We ran DFT-LDA on hexagonal titanium(IV) selenide (P6₃mc) (+1.6% isotropic strain within the (0001) plane) (remark: doubtful: the average over energy may be far from the value at the Fermi level itself, and can even change the other way) and found that its near-Fermi-level density of states (DOS, window half-width ≈ 0.2 eV) is 0.374 states/eV per atom.
We ran rVV10 on monoclinic Hf₆C₃N (C2) and found that its near-Fermi-level density of states (DOS, window half-width ≈ 0.2 eV) is 0.406 states/eV per atom.
We ran r2SCAN meta-GGA on orthorhombic perovskite strontium molybdenum trioxide (Imma) (+6.75% shear deformation between [100] and [001]) and found that its near-Fermi-level density of states (DOS, window half-width ≈ 0.2 eV) is 0.415 states/eV per atom, its strain energy is 17.97 meV/atom and its shearing stress is 6.621 GPa.
When Zr4AlCN4 (Imm2) (on the lattice of Zr4CrCN4) is calculated with DFT (PBEsol), the near-Fermi-level density of states (DOS, window half-width ≈ 0.2 eV) is 0.234 states/eV per atom.
We ran DFT (PBEsol) on cubic ordered Hf₀.₅Zr₀.₅W₂ (F4̄3m) (same cell size and shape as HfZrCo₄) and found that its near-Fermi-level density of states (DOS, window half-width ≈ 0.2 eV) is 0.365 states/eV per atom.
When orthorhombic Ca₂RuCoSn₄ (Amm2) (+0.5% isotropic strain within the (001) plane) is calculated with r2SCAN meta-GGA, the near-Fermi-level density of states (DOS, window half-width ≈ 0.2 eV) is 0.489 states/eV per atom, the strain energy is 0.603 meV/atom and the average in-plane stress (tensile positive) is 0.872 GPa.
When monoclinic Fe₃Cu₂Co₂ (C2/m) is calculated with DFT (PBEsol), the near-Fermi-level density of states (DOS, window half-width ≈ 0.2 eV) is 0.849 states/eV per atom, the spin polarisation in the vicinity of the Fermi level is -51.59 % and the largest on-site spin moment is 2.432 μB.
We ran r2SCAN meta-GGA on orthorhombic Hf₅Cr (Cmmm) (same cell size and shape as Ti₅Cr) and found that its near-Fermi-level density of states (DOS, window half-width ≈ 0.2 eV) is 0.927 states/eV per atom.
When tetragonal Zr₅Te₄ (I4/m) (+0.8% isotropic strain within the (001) plane) is calculated with rSCAN, the near-Fermi-level density of states (DOS, window half-width ≈ 0.2 eV) is 0.613 states/eV per atom.
When tetragonal TaMoRu₃Co₃ (P4̄m2) (+0.75% shear deformation between [100] and [001]) is calculated with r2SCAN meta-GGA, the near-Fermi-level density of states (DOS, window half-width ≈ 0.2 eV) is 0.844 states/eV per atom, the strain energy is 0.441 meV/atom and the shearing stress is 1.435 GPa.
When alpha-WB (I41/amd) (-0.5% biaxial strain in the (110) plane) is calculated with r2SCAN meta-GGA, the near-Fermi-level density of states (DOS, window half-width ≈ 0.2 eV) is 0.276 states/eV per atom, the strain energy is 1.290 meV/atom and the average in-plane stress (tensile positive) is -3.954 GPa.
We ran MS1 on tetragonal CeRuAsO (P4/nmm) and found that its near-Fermi-level density of states (DOS, window half-width ≈ 0.2 eV) is 0.754 states/eV per atom, its spin polarisation in the vicinity of the Fermi level is 74.15 % and its largest on-site spin moment is 0.659 μB.
We ran r2SCAN meta-GGA on orthorhombic Zr₃Ta₃Ir₂ (Pmm2) and found that its near-Fermi-level density of states (DOS, window half-width ≈ 0.2 eV) is 0.729 states/eV per atom.
We ran r2SCAN+D3(BJ) on monoclinic Mo₂SnSe₆ (Cm) and found that its near-Fermi-level density of states (DOS, window half-width ≈ 0.2 eV) is 0.267 states/eV per atom.
When monoclinic Ge₃Si₄C₃ (Cm) (under 4 GPa) is calculated with MN15-L (remark: doubtful: the k-mesh, or the interpolation on it, may be too coarse), the near-Fermi-level density of states (DOS, window half-width ≈ 0.2 eV) is 0.086 states/eV per atom.
We ran r2SCAN-L on ScZnBi (I4/mmm) (on the lattice of TiZnBi) and found that its near-Fermi-level density of states (DOS, window half-width ≈ 0.2 eV) is 0.697 states/eV per atom.
We ran DFT-LDA on cubic Rb₂LiCdF₆ (Fm3̄m) (+1% isotropic strain within the (001) plane) and found that its near-Fermi-level density of states (DOS, window half-width ≈ 0.2 eV) is 0.685 states/eV per atom, its strain energy is 0.723 meV/atom and its average in-plane stress (tensile positive) is 0.849 GPa.
We ran WC on cubic PtNi₃Al₄ (Im3̄m) and found that its near-Fermi-level density of states (DOS, window half-width ≈ 0.2 eV) is 0.396 states/eV per atom.
We ran DFT-LDA on cubic W₃Pb (Pm3̄n) (+0.5% isotropic strain within the (111) plane) and found that its near-Fermi-level density of states (DOS, window half-width ≈ 0.2 eV) is 0.547 states/eV per atom, its strain energy is 0.783 meV/atom and its average in-plane stress (tensile positive) is 1.491 GPa.
We ran r2SCAN+rVV10 on orthorhombic GeSi₄C (Imm2) and found that its near-Fermi-level density of states (DOS, window half-width ≈ 0.2 eV) is 0.016 states/eV per atom.
We ran r2SCAN meta-GGA on tetragonal Zr₂MoC₂ (P4/mbm) and found that its near-Fermi-level density of states (DOS, window half-width ≈ 0.2 eV) is 0.247 states/eV per atom.
When rhombohedral MnCo₄In₃ (R3̄m) (+1% isotropic strain within the (0001) plane) is calculated with r2SCAN meta-GGA, the near-Fermi-level density of states (DOS, window half-width ≈ 0.2 eV) is 0.899 states/eV per atom, the spin polarisation in the vicinity of the Fermi level is -51.33 % and the largest on-site spin moment is 3.682 μB.
We ran DFT (PBEsol) on hexagonal MoNi₅ (P6̄2m) (under 10 GPa) and found that its near-Fermi-level density of states (DOS, window half-width ≈ 0.2 eV) is 1.095 states/eV per atom.
When trigonal V₂ReS₄Se₂ (P3m1) is calculated with optB88-vdW, the near-Fermi-level density of states (DOS, window half-width ≈ 0.2 eV) is 0.741 states/eV per atom, the spin polarisation in the vicinity of the Fermi level is -30.18 % and the largest on-site spin moment is 0.781 μB.